First-principles data

Compound & Symmetry & Case & Functional & Result \\
\hline
Gd0.125Y0.875VO3 & Pnma & random alloy & r2SCAN+U & mixing enthalpy ΔH_mix 0.3 meV per atom; Ω (regular solution model) 0.015 eV per shared site; spin magnetisation per atom 0.23 μ_B/atom; crystallographic density Dx 5.76 g cm⁻³; volume expansion relative to Vegard's rule 0.0 % \\
Cd0.5Mg0.5Se & P6_3mc, hexagonal & statistically disordered mixed crystal & r2SCAN+rVV10 & mixing enthalpy ΔH_mix 2.5 meV per atom; Ω (regular solution model) 0.020 eV per shared site; crystallographic density Dx 4.50 g cm⁻³; volume expansion relative to Vegard's rule -0.1 % \\